Calculated properties

reconstructed clean β-Si₃N₄(0001), one impact of a neutral 15 eV Ar atom, normally incident, aimed 1.78 Å from N at depth 0.8 Å and 0.46 Å from Si at depth 1.9 Å, substrate temperature 0 K, depths relative to the highest substrate atom, negative above it by r2SCAN molecular dynamics (remark: one trajectory, not a mean) -> kinetic energy of the slab (at 59.9 fs) 2.91 eV, kinetic energy of the slab (at 76.7 fs) 3.09 eV, kinetic energy of the slab (at 93.6 fs) 3.90 eV, kinetic energy of the slab (at 107.6 fs) 5.06 eV, kinetic energy of the slab (at 121.6 fs) 4.75 eV, kinetic energy of the slab (at 135.7 fs) 3.90 eV